Computed values

At the HSEsol level, the Ga2S2Te (0 1 0) surface (Cc) (13.9 Å film) shows a calculated smallest direct gap of 1.755 eV.

At the PBEsol level, ordered MgCo2As0.5P1.5 (Amm2) shows a volume per atom of 13.0 A^3/atom.

At the r2SCAN+rVV10 level, a neutral zinc-on-magnesium antisite (site 2 of 3) in ordered Mg0.375Cd0.125Zn0.5O (P3m1) (48-atom cell, from the pure elements) shows a defect formation enthalpy ΔH_f of 2.44 eV.

At the PBEsol level, MoInO4 (Cmmm) shows a magnetic moment per atom of 0.17 μB per atom.